Task: estimate the r²SCAN+rVV10 result for the reaction triazole → C2H2N3* + H* (by C-H scission; triazole = 1,2,4-triazole) on pristine Ru(0001) (slab cell with a surface area of 1.01 nm²).
Answer: d_TS(C–H) of the bond cleaved in the reaction 1.13 Å, lower limit of the transition-state imaginary frequency 90 1/cm and ΔE_ZPE of the transition state with respect to the isolated reactants -0.03 eV

Q: What does r²SCAN+rVV10 give for the reaction tBuCOOH → C5H9O2* + H* (by C-H scission; tBuCOOH = pivalic acid) on pristine Cu(111) (slab cell with a surface area of 0.88 nm²)?
A: The d_TS(C–H) of the bond cleaved in the reaction is 1.75 Å and the lower limit of the transition-state imaginary frequency is 945 1/cm.

Q: What does r²SCAN+rVV10 give for the reaction HBpin → C6H12BO2* + H* (by C-H scission, on the surface's metal atoms; HBpin = pinacolborane) on bare TiN(100) surface (slab cell with a surface area of 1.16 nm²)?
A: The d_TS(C–H) of the bond cleaved in the reaction is 1.74 Å and the lower limit of the transition-state imaginary frequency is 834 1/cm.

Task: estimate the r²SCAN+rVV10 result for the reaction AlMe3 → C3H8Al* + H* (by C-H scission; AlMe3 = trimethylaluminium) on pristine W(110) (slab cell with a surface area of 1.13 nm²).
Answer: d_TS(C–H) of the bond cleaved in the reaction 1.63 Å and lower limit of the transition-state imaginary frequency 882 1/cm

Q: What does r²SCAN+rVV10 give for the reaction Al(iBu)3 → C12H26Al* + H* (by C-H scission; Al(iBu)3 = triisobutylaluminium) on pristine Mo(110) (slab cell with a surface area of 1.54 nm²)?
A: The d_TS(C–H) of the bond cleaved in the reaction is 1.68 Å and the lower limit of the transition-state imaginary frequency is 828 1/cm.

Task: estimate the r²SCAN+rVV10 result for the reaction BuPO3H2 → C4H10O3P* + H* (by C-H scission; BuPO3H2 = butylphosphonic acid) on pristine Co(0001) (slab cell with a surface area of 1.47 nm²).
Answer: d_TS(C–H) of the bond cleaved in the reaction 1.58 Å and lower limit of the transition-state imaginary frequency 986 1/cm